Formula & Space group & System & Theory & Result \\
\hline
Cd₂HgTe₃(100) surface & Pmn2₁ & 6.9 Å thick film & r2SCAN+rVV10 & ionization potential 5.32 eV \\
TaNb₇N₅ & Amm2 & neutral H interstitial (Hᵢ), 26 atoms/cell & r2SCAN+SOC & density of states within about 0.4 eV of the Fermi level 0.514 states/eV per atom \\
MgMnGe & P4/nmm & - & DFT (PBEsol) & net moment 0.63 μB per atom \\
NbMo₂CrN₄ & P3m1 & - & r2SCAN meta-GGA & lattice constant a 2.822 Å; lattice constant c 11.24 Å \\